Computed values

InAlPSb (Pmm2, #25) by DFT-PBE → length of lattice vector a 4.243 angstrom, unit-cell edge length b 4.313 angstrom, lattice parameter c 6.079 angstrom, crystal density 4.396 g/cm^3, average nearest-neighbor distance 2.547 angstrom
vanadium dioxide (VO₂) (P4₂/mnm, #136), in the NbO₂ lattice by DFT (LDA) → magnetization M 0.33 μB/atom
InGa₃P₄ (Cm, #8) by DFT-PBEsol → length of lattice vector a 13.01 angstrom, unit-cell edge length b 3.916 angstrom, lattice parameter c 6.802 angstrom, crystal density 4.359 g/cm^3, average nearest-neighbor distance 2.370 angstrom, β angle of the conventional unit cell 99.92 °
Ti₃VO₈ (Cmmm, #65) by DFT-PBEsol → magnetization M 0.08 μB/atom
HfRhGe (P6̄2m, #189), (0001) plane strained biaxially by +1% by DFT-PBEsol → density of electronic states g(E) within roughly 0.2 eV on either side of the Fermi level 0.721 states/eV per atom, avg. in-plane stress (+ = tension) 2.042 GPa
Li₂TaNbO₆ (Pmm2, #25) by DFT-PBEsol → volume 12.3 Å3/atom
InGa₃Sb₃As (Amm2, #38) by MACE-MPA-0 (machine-learned potential) → bulk elastic modulus 46 GPa
B4N3As (Amm2) by rVV10 → formation energy per atom -0.28 eV/atom
Ga₂PAs (P3m1, #156), P3m1-type order, 33% pairs of dissimilar atoms by PET-MAD-S 1.6 (machine-learned potential) → volume 21.5 Å3/atom
Zr4WC5 (R-3m) by LAK → density of electronic states g(E) within roughly 0.2 eV on either side of the Fermi level 0.202 states/eV per atom
Sr3NiIrO6 (R-3c) by DFT-PBE → magnetization M 0.11 μB/atom
Pt₂STe, isolated sheet, uniaxially strained by +0.5% along a shortest lattice vector by WC → density of electronic states g(E) within roughly 0.2 eV on either side of the Fermi level 0.557 states/eV per atom